Relaxed structures from a DFT study of interstitial O near the interface of orthorhombic Hf0.5Zr0.5O2(100) on amorphous Al2O3

They can include metastable forms and reference structures, such as a clean host or a free molecule. Learned potentials proposed many of the starting structures, and made any amorphous part.

A periodic cell (Al54Hf25O182Zr25, charge -2), relaxed in r2SCAN:
286
Lattice="11.3069 0 0 0.0483 11.343 0 0 0 24.4208" pbc="T T T"
O 7.108 3.96 0.017
O 6.196 1.6 0.065
O 3.614 8.181 0.091
O 7.517 8.688 0.098
O 4.476 10.785 0.091
O 1.388 3.396 0.182
O 4.689 4.481 0.207
O 8.615 6.119 0.166
O 10.075 10.089 0.377
O 9.019 2.188 0.543
O 11.122 6.453 0.531
O 1.805 10.976 0.523
Zr 6.425 11.094 0.911
Zr 4.133 6.387 1.04
Zr 1.91 1.633 1.143
Zr 8.86 4.251 1.152
Zr 11.095 8.333 1.215
Hf 5.541 3.044 1.45
Hf 1.069 5.065 1.427
Hf 3.252 9.726 1.448
Hf 7.545 7.216 1.497
Hf 9.877 0.61 1.554
O 3.789 1.827 1.788
O 8.161 10.942 1.952
O 10.644 4.048 2.083
O 1.545 8.589 2.057
O 5.93 6.154 2.208
O 9.441 7.919 2.409
O 0.414 1.131 2.502
O 2.8 5.632 2.522
O 5.094 10.207 2.452
O 7.307 3.411 2.55
O 6.066 1.218 2.685
O 3.865 7.995 2.714
O 1.626 3.394 2.788
O 8.364 5.674 2.798
O 10.572 10.262 2.861
O 0.38 6.39 3.112
O 7.094 8.537 3.095
O 2.644 10.94 3.105
O 9.392 1.751 3.228
O 4.874 3.933 3.208
Zr 4.352 0.643 3.715
Zr 8.8 9.653 3.71
Zr 11.145 2.888 3.792
Zr 2.114 7.431 3.79
Zr 6.587 5.131 3.867
Hf 7.555 1.842 4.074
Hf 3.071 4.084 4.115
Hf 9.884 6.363 4.078
Hf 5.325 8.66 4.079
Hf 0.804 10.894 4.104
O 3.167 2.018 4.609
O 0.941 8.856 4.644
O 7.715 11.117 4.611
O 9.998 4.333 4.662
O 5.434 6.616 4.677
O 0.14 1.275 5.13
O 2.409 5.824 5.126
O 9.215 8.093 5.086
O 4.684 10.392 5.101
O 6.936 3.532 5.184
O 5.799 1.305 5.36
O 1.308 3.551 5.41
O 8.097 5.827 5.381
O 3.553 8.129 5.366
O 10.364 10.367 5.438
O 8.83 2.015 5.833
O 4.346 4.289 5.83
O 11.121 6.562 5.819
O 6.628 8.849 5.78
O 2.088 11.082 5.816
Zr 1.939 1.786 6.417
Zr 8.747 4.082 6.431
Zr 4.231 6.367 6.412
Zr 10.992 8.632 6.428
Zr 6.511 10.906 6.394
Hf 9.963 0.604 6.746
Hf 0.962 5.145 6.738
Hf 7.767 7.419 6.713
Hf 3.258 9.7 6.735
Hf 5.497 2.876 6.752
O 6.089 6.234 7.226
O 3.783 1.721 7.276
O 10.583 3.984 7.299
O 1.533 8.584 7.293
O 8.309 10.805 7.309
O 0.446 1.1 7.727
O 2.735 5.663 7.708
O 7.262 3.415 7.775
O 9.518 7.94 7.771
O 5.044 10.207 7.764
O 6.149 1.16 8.027
O 8.453 5.673 8.008
O 3.912 7.959 7.98
O 1.606 3.388 8.058
O 10.628 10.193 8.055
O 7.145 8.504 8.409
O 9.392 1.773 8.479
O 4.894 3.975 8.485
O 0.377 6.286 8.462
O 2.67 10.814 8.468
Zr 4.389 0.587 9.044
Zr 6.64 5.157 9.033
Zr 2.129 7.393 9.018
Zr 11.096 2.866 9.08
Zr 8.799 9.691 9.145
Hf 0.821 10.808 9.303
Hf 3.097 3.996 9.378
Hf 9.896 6.375 9.393
Hf 5.394 8.586 9.402
Hf 7.612 1.87 9.45
O 5.37 6.538 9.786
O 3.176 1.962 9.927
O 0.921 8.805 9.932
O 10.034 4.356 9.992
O 7.701 11.202 9.955
O 2.433 5.729 10.235
O 0.19 1.178 10.284
O 7.005 3.605 10.382
O 9.333 8.09 10.441
O 4.745 10.332 10.42
O 8.068 5.899 10.596
O 3.512 8.073 10.62
O 5.724 1.364 10.705
O 1.29 3.477 10.728
O 10.238 10.438 10.656
O 6.909 8.918 10.925
O 8.887 2.025 11.169
O 4.355 4.216 11.205
O 11.116 6.592 11.23
O 2.116 10.912 11.15
Zr 1.852 1.536 11.541
Zr 4.133 6.283 11.596
Zr 8.597 4.19 11.736
Zr 11.046 8.764 11.686
Zr 6.46 10.861 11.694
Hf 0.841 5.052 11.938
Hf 7.909 7.41 12.048
Hf 3.36 9.524 12.135
Hf 9.964 0.593 12.232
Hf 5.313 2.73 12.235
O 5.943 6.878 12.277
O 10.439 4.136 12.656
O 2.457 5.85 12.729
O 3.388 1.978 12.764
O 8.321 10.781 12.822
O 0.353 1.627 12.917
O 1.46 8.458 12.872
O 5.23 9.697 12.902
O 7.093 3.323 12.991
O 11.161 10.395 13.042
O 5.905 0.896 13.226
O 8.257 5.716 13.218
O 9.652 8.174 13.218
O 3.832 7.669 13.278
O 1.381 3.848 13.784
Al 5.561 7.845 13.822
O 9.418 1.972 13.913
Al 10.971 2.968 13.908
O 7.321 8.281 13.894
O 2.788 10.428 13.887
O 4.484 3.751 14.14
Al 2.228 7.098 14.056
Al 2.906 2.944 14.165
Al 8.434 9.644 14.197
Al 1.081 9.811 14.271
Al 7.905 2.691 14.4
O 0.485 6.284 14.395
O 5.889 6.136 14.738
Al 10.411 7.364 14.676
Al 6.03 0.349 14.881
Al 7.665 5.811 15.019
Al 4.536 5.14 15.213
O 2.369 8.395 15.323
O 11.286 8.715 15.314
Al 3.701 9.791 15.306
O 8.163 4.099 15.447
Al 1.075 4.867 15.396
O 2.817 5.678 15.351
O 5.055 8.598 15.38
O 6.966 1.707 15.491
O 10.897 3.803 15.534
O 7.071 10.318 15.476
O 9.463 10.251 15.492
O 2.273 2.378 15.619
O 9.121 6.713 15.68
O 0.887 11.081 15.684
O 4.599 0.053 15.778
Al 1.665 1.078 16.532
Al 6.301 8.97 16.518
Al 11.013 10.025 16.523
Al 9.508 3.914 16.62
Al 8.439 10.379 16.92
O 4.535 4.875 16.974
O 3.108 9.999 16.967
O 7.124 6.006 17.074
Al 2.188 8.569 17.097
Al 7.394 1.938 17.172
O 9.143 2.271 17.22
O 1.186 5.196 17.224
O 7.909 8.652 17.257
Al 2.961 5.591 17.515
Al 8.659 6.892 17.544
Al 4.274 11.188 17.561
O 7.444 0.287 17.785
O 0.505 1.528 17.802
Al 6.089 4.784 17.822
O 3.105 7.306 17.843
O 0.708 9.183 17.847
O 5.417 9.619 17.846
O 9.973 10.864 17.781
O 2.84 0.941 17.867
O 6.505 3.117 17.964
O 9.495 5.035 17.957
Al 10.18 1.221 18.229
O 10.309 7.241 18.246
Al 0.054 5.783 18.521
O 5.132 0.456 18.965
Al 1.676 1.14 19.209
O 3.131 5.31 19.341
Al 0.047 8.32 19.284
Al 6.914 0.107 19.466
O 1.157 6.929 19.457
Al 5.018 9.154 19.471
O 5.916 4.946 19.581
O 8.017 6.747 19.682
Al 3.021 7.192 19.748
O 10.165 2.084 19.809
O 5.028 7.449 19.8
O 3.257 9.171 19.834
O 1.663 2.841 19.857
O 10.892 4.763 19.951
Al 9.092 5.131 20.032
O 0.572 11.234 20.035
O 8.694 0.135 20.215
O 9.855 8.893 20.189
O 8.141 3.694 20.296
Al 3.041 3.88 20.298
Al 6.33 6.443 20.302
O 6.347 10.014 20.308
O 6.789 1.635 20.413
O 4.452 2.865 20.353
Al 6.279 3.388 20.394
O 2.835 0.523 20.48
Al 4.502 1.112 20.453
Al 0.054 3.183 20.467
Al 10.257 10.605 20.648
Al 8.575 1.945 20.682
Al 2.087 10.235 20.717
O 0.868 8.926 20.952
Al 8.892 7.701 21.122
O 9.271 6.012 21.626
O 3.047 7.152 21.798
O 5.029 0.313 21.98
O 2.502 4.3 21.985
O 6.404 6.27 22.05
O 7.731 8.72 22.012
Al 6.33 10.285 22.063
O 0.188 2.731 22.169
O 6.206 3.566 22.232
O 8.711 2.095 22.447
Al 0.25 8.145 22.388
O 2.79 10.101 22.408
O 10.33 10.56 22.411
O 0.448 6.383 22.457
Al 2.103 5.915 22.65
O 5.298 8.903 22.565
Al 3.595 8.552 22.773
Al 1.774 2.974 22.932
O 9.856 8.006 22.937
Al 3.65 0.141 23.087
Al 6.585 7.785 23.095
Al 7.21 2.52 23.326
Al 10.056 6.022 23.318
O 2.724 1.592 23.384
Al 6.041 4.999 23.382
Al 8.853 9.59 23.395
O 7.433 10.866 23.368
Al 10.168 2.473 23.462
O 10.043 4.237 23.793
O 0.818 8.938 23.825
Al 0.255 10.682 23.813
O 11.146 1.092 24.249
O 5.913 6.684 24.314
O 2.4 5.842 24.382

A periodic cell (Al54Hf25O182Zr25), relaxed in r2SCAN:
286
Lattice="11.3069 0 0 0.0483 11.343 0 0 0 24.4208" pbc="T T T"
O 7.109 3.951 0.032
O 6.186 1.591 0.082
O 8.616 6.114 0.149
O 3.615 8.179 0.118
O 7.523 8.696 0.131
O 4.486 10.774 0.099
O 1.381 3.399 0.155
O 4.689 4.48 0.224
O 10.081 10.074 0.392
O 8.996 2.173 0.522
O 11.122 6.442 0.511
O 1.811 10.982 0.533
Zr 6.425 11.092 0.935
Zr 1.908 1.645 1.137
Zr 8.864 4.245 1.142
Zr 4.136 6.386 1.057
Zr 11.1 8.31 1.24
Hf 1.074 5.061 1.411
Hf 5.538 3.037 1.457
Hf 7.544 7.204 1.506
Hf 3.252 9.732 1.461
Hf 9.876 0.611 1.557
O 3.785 1.816 1.799
O 8.167 10.943 1.97
O 10.651 4.037 2.067
O 1.55 8.596 2.067
O 5.925 6.153 2.227
O 9.437 7.914 2.419
O 0.416 1.131 2.505
O 2.792 5.634 2.527
O 5.09 10.208 2.473
O 7.307 3.406 2.556
O 6.066 1.213 2.695
O 3.866 7.992 2.727
O 1.632 3.391 2.774
O 8.37 5.662 2.784
O 10.574 10.263 2.863
O 0.371 6.411 3.086
O 7.091 8.53 3.104
O 2.645 10.934 3.125
O 9.394 1.755 3.226
O 4.872 3.926 3.217
Zr 4.349 0.644 3.717
Zr 8.796 9.66 3.705
Zr 11.147 2.892 3.78
Zr 2.112 7.433 3.785
Zr 6.587 5.128 3.863
Hf 7.555 1.844 4.071
Hf 3.069 4.085 4.108
Hf 9.878 6.373 4.063
Hf 5.322 8.661 4.083
Hf 0.802 10.902 4.098
O 3.165 2.019 4.619
O 0.938 8.863 4.64
O 7.706 11.118 4.62
O 9.999 4.34 4.653
O 5.431 6.617 4.687
O 0.141 1.283 5.137
O 2.409 5.826 5.127
O 9.211 8.098 5.086
O 4.679 10.397 5.124
O 6.935 3.532 5.189
O 5.796 1.308 5.366
O 1.308 3.554 5.399
O 8.086 5.838 5.358
O 3.548 8.135 5.372
O 10.356 10.377 5.43
O 8.832 2.021 5.831
O 4.34 4.29 5.837
O 11.124 6.567 5.802
O 6.618 8.858 5.793
O 2.076 11.084 5.836
Zr 1.95 1.792 6.405
Zr 8.747 4.092 6.404
Zr 4.223 6.371 6.401
Zr 11.006 8.638 6.396
Zr 6.501 10.909 6.385
Hf 9.978 0.621 6.723
Hf 5.493 2.88 6.744
Hf 0.966 5.15 6.716
Hf 7.768 7.428 6.692
Hf 3.258 9.705 6.736
O 6.085 6.254 7.23
O 3.787 1.709 7.287
O 10.589 3.978 7.288
O 1.537 8.585 7.282
O 8.311 10.828 7.302
O 0.454 1.116 7.745
O 2.736 5.66 7.713
O 7.262 3.416 7.773
O 9.522 7.957 7.752
O 5.048 10.205 7.802
O 8.467 5.673 7.945
O 6.143 1.161 8.039
O 3.9 7.962 7.984
O 10.644 10.21 8.03
O 1.618 3.394 8.05
O 0.382 6.293 8.438
O 7.16 8.51 8.429
O 9.398 1.771 8.489
O 4.893 3.977 8.488
O 2.683 10.812 8.498
Zr 11.115 2.872 9.045
Zr 6.624 5.18 8.993
Zr 2.124 7.395 9.003
Zr 4.383 0.593 9.052
Zr 8.826 9.733 9.076
Hf 9.883 6.413 9.319
Hf 0.817 10.838 9.294
Hf 7.597 1.871 9.415
Hf 3.097 4.025 9.365
Hf 5.378 8.6 9.386
O 5.35 6.548 9.794
O 3.18 1.983 9.925
O 0.933 8.824 9.898
O 10.054 4.377 9.971
O 7.708 11.204 9.963
O 2.442 5.747 10.245
O 0.18 1.208 10.319
O 6.989 3.601 10.376
O 9.321 8.134 10.388
O 8.054 5.925 10.458
O 4.735 10.35 10.508
O 10.3 10.457 10.629
O 5.728 1.367 10.734
O 1.296 3.505 10.732
O 3.518 8.086 10.653
O 6.804 8.942 10.943
O 8.87 2.038 11.176
O 4.361 4.244 11.231
O 11.12 6.615 11.168
O 2.092 10.932 11.187
Zr 1.876 1.578 11.534
Zr 8.639 4.179 11.588
Zr 4.102 6.293 11.623
Zr 11.071 8.781 11.637
Zr 6.519 10.895 11.709
Hf 0.795 5.078 11.917
Hf 7.893 7.476 11.891
Hf 3.38 9.569 12.101
Hf 10.023 0.638 12.172
Hf 5.347 2.768 12.238
O 5.907 6.888 12.285
O 10.444 4.128 12.663
O 2.376 5.929 12.742
O 8.455 10.736 12.705
O 3.435 1.978 12.753
O 1.504 8.55 12.784
O 8.283 5.72 12.936
O 0.401 1.663 12.95
O 7.087 3.479 13.053
O 9.685 8.129 13.096
O 11.127 10.387 13.113
O 6.147 0.959 13.235
O 5.183 9.842 13.163
O 3.808 7.75 13.431
O 7.347 8.383 13.678
Al 5.623 7.853 13.835
O 9.441 1.973 13.928
O 1.369 3.881 13.934
O 2.862 10.46 13.904
Al 10.967 3.001 13.967
Al 2.103 7.183 14.032
O 4.402 3.8 14.14
Al 8.678 9.539 14.058
Al 2.886 2.896 14.181
Al 1.196 9.933 14.201
Al 7.945 2.729 14.391
O 0.313 6.372 14.387
Al 7.49 5.566 14.474
O 5.835 6.086 14.696
Al 10.214 7.398 14.716
Al 6.416 0.358 14.866
Al 4.226 9.955 14.992
Al 4.419 5.181 15.194
O 8.529 6.884 15.189
O 1.554 8.424 15.289
O 7.788 10.56 15.282
O 8.104 4.208 15.401
Al 0.952 4.997 15.414
O 2.726 5.835 15.367
O 10.045 9.084 15.392
O 7.009 1.84 15.531
O 5.337 8.549 15.459
O 2.387 2.089 15.556
O 10.797 3.913 15.6
O 0.788 10.976 15.659
O 5.068 11.328 15.805
O 9.466 6.454 16.268
Al 1.687 0.898 16.507
O 3.258 9.897 16.515
Al 11.023 9.965 16.605
Al 9.361 4.16 16.682
O 4.461 4.921 16.948
Al 6.191 8.155 16.963
Al 2.203 8.622 16.951
Al 8.242 10.324 16.979
Al 7.354 2.025 17.223
O 9.095 2.427 17.236
O 1.152 5.258 17.256
O 6.688 6.476 17.426
O 7.924 8.643 17.378
O 9.844 10.958 17.443
Al 2.925 5.662 17.493
Al 4.356 10.972 17.485
O 0.518 1.432 17.74
O 7.351 0.327 17.785
O 3.092 7.379 17.782
O 0.689 9.113 17.821
O 2.801 0.591 17.854
O 6.434 3.231 17.934
Al 5.962 4.885 17.912
O 5.38 9.4 17.904
Al 8.548 6.905 17.951
Al 10.148 1.296 18.102
O 8.887 5.04 18.163
O 10.329 7.065 18.535
Al 0.283 5.818 18.721
O 5.07 0.26 19
Al 1.674 1.062 19.176
O 3.11 5.321 19.301
Al 0.071 8.324 19.384
Al 6.903 0.08 19.487
O 1.272 6.997 19.559
Al 4.998 9.223 19.588
O 10.15 2.04 19.748
O 5.88 4.964 19.681
O 1.671 2.806 19.759
O 10.88 4.659 19.838
O 7.933 6.904 19.77
Al 3.083 7.245 19.78
O 3.222 9.21 19.829
O 4.974 7.484 19.877
Al 9.073 5.071 20.025
O 0.551 11.184 19.989
O 8.688 0.118 20.167
Al 3.037 3.861 20.249
O 9.847 8.938 20.173
O 4.443 2.832 20.306
Al 4.481 1.076 20.442
O 6.759 1.623 20.36
Al 0.066 3.099 20.419
O 8.119 3.66 20.39
Al 6.287 6.482 20.376
O 6.407 9.983 20.357
O 2.795 0.539 20.515
Al 6.261 3.384 20.454
Al 8.56 1.92 20.669
Al 10.245 10.625 20.681
Al 2.073 10.245 20.763
O 0.851 8.938 21.009
Al 8.914 7.727 21.162
O 9.311 6.004 21.571
O 3.06 7.16 21.822
O 2.492 4.28 21.937
O 5.028 0.293 21.972
O 0.193 2.691 22.128
O 6.42 6.264 22.102
O 7.748 8.732 22.069
Al 6.349 10.281 22.107
O 6.179 3.528 22.273
O 8.706 2.037 22.436
O 0.465 6.351 22.445
Al 0.281 8.112 22.436
O 2.799 10.096 22.429
O 10.325 10.583 22.434
Al 2.126 5.893 22.643
O 5.306 8.894 22.578
Al 3.604 8.55 22.812
Al 1.774 2.958 22.911
O 9.872 7.993 22.91
Al 3.662 0.142 23.104
Al 6.598 7.787 23.138
Al 10.058 5.995 23.299
O 2.732 1.592 23.389
Al 10.163 2.446 23.442
Al 7.232 2.494 23.36
Al 6.038 4.984 23.41
Al 8.857 9.595 23.426
O 7.44 10.879 23.402
O 10.032 4.213 23.763
Al 0.26 10.677 23.838
O 0.825 8.931 23.856
O 11.149 1.093 24.258
O 5.918 6.688 24.35
O 2.413 5.832 24.375

A periodic cell (Al54Hf25O182Zr25, charge +1, net moment 1 μB), relaxed in r2SCAN:
286
Lattice="11.3069 0 0 0.0483 11.343 0 0 0 24.4208" pbc="T T T"
O 7.112 3.96 0.043
O 6.2 1.595 0.081
O 3.623 8.186 0.111
O 7.528 8.701 0.118
O 4.491 10.779 0.094
O 1.392 3.409 0.167
O 4.697 4.483 0.215
O 8.621 6.124 0.154
O 10.084 10.09 0.382
O 8.989 2.18 0.502
O 11.129 6.455 0.515
O 1.812 10.988 0.532
Zr 6.426 11.095 0.93
Zr 4.14 6.388 1.048
Zr 1.908 1.648 1.138
Zr 8.866 4.257 1.142
Zr 11.097 8.326 1.228
Hf 5.54 3.041 1.45
Hf 1.074 5.068 1.412
Hf 9.873 0.619 1.545
Hf 7.545 7.214 1.5
Hf 3.249 9.734 1.454
O 3.786 1.818 1.803
O 8.168 10.946 1.968
O 10.649 4.042 2.075
O 1.545 8.598 2.066
O 5.924 6.164 2.225
O 9.437 7.921 2.416
O 0.408 1.136 2.501
O 2.791 5.638 2.526
O 5.085 10.212 2.47
O 7.304 3.41 2.56
O 6.065 1.212 2.693
O 3.861 7.996 2.727
O 1.627 3.391 2.779
O 8.364 5.67 2.791
O 10.573 10.267 2.858
O 0.368 6.404 3.1
O 7.087 8.537 3.107
O 2.639 10.936 3.126
O 9.386 1.757 3.222
O 4.869 3.931 3.215
Zr 4.343 0.644 3.709
Zr 8.795 9.662 3.697
Zr 11.138 2.893 3.777
Zr 2.106 7.431 3.78
Zr 6.582 5.128 3.857
Hf 7.548 1.843 4.064
Hf 3.063 4.084 4.102
Hf 9.872 6.372 4.064
Hf 5.316 8.659 4.077
Hf 0.797 10.898 4.092
O 3.159 2.018 4.625
O 0.93 8.86 4.646
O 7.701 11.114 4.625
O 9.987 4.338 4.664
O 5.428 6.615 4.694
O 0.132 1.277 5.138
O 2.4 5.822 5.128
O 9.201 8.096 5.087
O 4.673 10.392 5.123
O 6.925 3.53 5.191
O 5.786 1.305 5.364
O 1.292 3.552 5.401
O 8.077 5.835 5.38
O 3.537 8.13 5.377
O 10.347 10.373 5.433
O 8.825 2.02 5.836
O 4.33 4.287 5.842
O 11.114 6.566 5.812
O 6.605 8.85 5.808
O 2.067 11.079 5.843
Zr 1.935 1.786 6.399
Zr 8.729 4.084 6.404
Zr 4.211 6.367 6.394
Zr 10.991 8.631 6.391
Zr 6.49 10.904 6.376
Hf 9.967 0.615 6.72
Hf 5.478 2.871 6.733
Hf 0.954 5.144 6.708
Hf 7.747 7.422 6.7
Hf 3.246 9.698 6.732
O 3.773 1.703 7.293
O 10.565 3.99 7.306
O 6.065 6.254 7.252
O 1.521 8.581 7.296
O 8.3 10.816 7.308
O 2.718 5.656 7.713
O 0.437 1.106 7.752
O 7.24 3.408 7.78
O 9.504 7.946 7.756
O 5.034 10.199 7.803
O 6.133 1.15 8.038
O 1.594 3.385 8.043
O 8.431 5.665 7.993
O 3.892 7.953 7.996
O 10.627 10.2 8.045
O 9.375 1.768 8.495
O 4.876 3.972 8.491
O 0.363 6.286 8.452
O 7.146 8.512 8.466
O 2.667 10.79 8.515
Zr 4.372 0.577 9.043
Zr 11.086 2.87 9.041
Zr 6.587 5.16 9.003
Zr 2.111 7.39 8.994
Zr 8.813 9.725 9.066
Hf 3.071 4.005 9.348
Hf 9.872 6.388 9.316
Hf 0.802 10.816 9.3
Hf 7.568 1.872 9.407
Hf 5.353 8.595 9.395
O 5.34 6.546 9.828
O 3.155 1.96 9.916
O 0.9 8.792 9.921
O 10.048 4.378 10.007
O 7.712 11.191 9.977
O 2.405 5.725 10.235
O 0.138 1.192 10.325
O 6.963 3.595 10.392
O 9.279 8.111 10.399
O 8.034 5.894 10.54
O 4.716 10.335 10.511
O 5.712 1.348 10.731
O 1.278 3.474 10.716
O 3.481 8.08 10.665
O 10.322 10.419 10.675
O 6.754 8.893 11.027
O 8.855 2.068 11.168
O 4.318 4.228 11.223
O 11.071 6.614 11.203
O 2.04 10.911 11.21
Zr 1.872 1.565 11.525
Zr 4.05 6.274 11.606
Zr 11.042 8.719 11.642
Zr 8.603 4.192 11.671
Zr 6.51 10.887 11.731
Hf 0.769 5.045 11.886
Hf 7.879 7.42 11.876
Hf 9.992 0.686 12.087
Hf 3.368 9.581 12.112
Hf 5.355 2.771 12.211
O 5.868 6.796 12.352
O 3.438 1.943 12.736
O 10.421 4.13 12.683
O 2.295 5.961 12.719
O 8.446 10.718 12.673
O 1.417 8.587 12.844
O 0.374 1.622 12.928
O 7.096 3.469 13.009
O 8.299 5.798 13.127
O 6.234 0.98 13.239
O 9.603 8.128 13.158
O 5.139 9.93 13.17
O 10.915 10.37 13.326
O 3.75 7.721 13.408
O 7.102 8.299 13.694
O 9.416 1.97 13.894
O 1.366 3.862 13.869
O 2.831 10.459 13.907
Al 10.962 2.968 13.955
Al 5.438 7.564 13.957
Al 2.889 2.881 14.148
O 4.421 3.764 14.109
Al 2.07 7.159 14.075
Al 9.256 9.852 14.073
Al 1.18 9.908 14.274
Al 7.912 2.719 14.366
O 0.305 6.377 14.502
Al 7.697 5.668 14.78
O 5.921 5.995 14.818
Al 10.165 7.364 14.767
O 7.789 8.66 14.77
Al 6.537 0.363 14.86
Al 4.248 9.982 14.966
Al 4.459 5.072 15.242
O 2.776 5.777 15.329
O 1.669 8.417 15.332
O 8.124 10.809 15.281
O 8.164 4.116 15.433
Al 0.997 4.948 15.412
O 6.969 1.885 15.546
O 5.233 8.469 15.473
O 10.255 9.032 15.485
O 2.371 2.134 15.55
O 10.847 3.848 15.6
O 8.891 6.619 15.738
O 0.82 10.997 15.701
O 5.206 11.26 15.796
Al 1.711 0.936 16.532
O 3.292 9.983 16.509
Al 9.427 3.973 16.69
Al 11.137 9.968 16.713
O 4.455 4.849 16.987
Al 6.159 8.175 16.984
Al 2.32 8.65 16.977
Al 8.316 10.345 17.005
Al 7.366 2.008 17.231
O 1.2 5.226 17.235
O 9.125 2.318 17.297
O 6.673 6.48 17.414
O 7.897 8.68 17.369
Al 2.948 5.647 17.533
O 9.913 10.89 17.548
Al 4.405 11.017 17.486
Al 8.582 6.912 17.72
O 7.358 0.308 17.772
O 0.529 1.429 17.772
O 3.165 7.367 17.784
O 2.856 0.672 17.859
O 6.502 3.253 17.95
Al 5.964 4.883 17.931
O 0.853 9.179 17.892
O 5.367 9.422 17.918
O 9.035 5.098 17.99
Al 10.179 1.22 18.235
O 10.376 7.184 18.25
Al 0.236 5.861 18.599
O 5.112 0.306 18.999
Al 1.701 1.106 19.19
O 3.149 5.349 19.334
Al 0.104 8.337 19.342
Al 6.937 0.105 19.484
O 1.256 6.983 19.502
Al 5.026 9.23 19.608
O 5.886 4.971 19.689
O 8.017 6.828 19.709
O 10.214 2.109 19.796
O 1.701 2.854 19.771
O 10.874 4.739 19.782
Al 3.098 7.245 19.792
O 3.25 9.209 19.841
O 5.024 7.495 19.883
Al 9.07 5.14 19.973
O 0.566 11.206 19.992
O 8.777 0.167 20.072
O 9.874 8.91 20.15
O 4.478 2.843 20.315
O 8.147 3.703 20.318
Al 3.08 3.884 20.271
Al 4.493 1.09 20.442
O 6.822 1.638 20.368
Al 0.103 3.206 20.427
Al 6.342 6.485 20.358
O 6.442 10.013 20.356
O 2.812 0.551 20.514
Al 6.297 3.392 20.453
Al 8.613 1.973 20.655
Al 10.277 10.607 20.669
Al 2.088 10.253 20.752
O 0.868 8.941 20.987
Al 8.937 7.716 21.154
O 9.334 6.005 21.571
O 3.067 7.175 21.811
O 5.037 0.307 21.97
O 2.536 4.301 21.954
O 7.764 8.724 22.045
O 0.223 2.766 22.134
O 6.457 6.27 22.089
Al 6.351 10.301 22.107
O 6.233 3.535 22.27
O 8.741 2.07 22.419
O 0.481 6.361 22.443
Al 0.294 8.121 22.422
O 2.806 10.109 22.424
O 10.324 10.577 22.419
Al 2.141 5.91 22.647
O 5.318 8.905 22.565
Al 3.615 8.565 22.805
Al 1.803 2.985 22.923
O 9.886 7.998 22.91
Al 3.668 0.155 23.1
Al 6.609 7.791 23.122
Al 10.07 6.008 23.298
O 2.743 1.605 23.394
Al 7.275 2.498 23.375
Al 10.191 2.474 23.431
Al 6.059 4.989 23.401
Al 8.865 9.597 23.412
O 7.455 10.885 23.389
O 10.043 4.231 23.78
O 0.831 8.944 23.845
Al 0.265 10.688 23.827
O 11.156 1.106 24.242
O 5.92 6.693 24.335
O 2.417 5.842 24.379
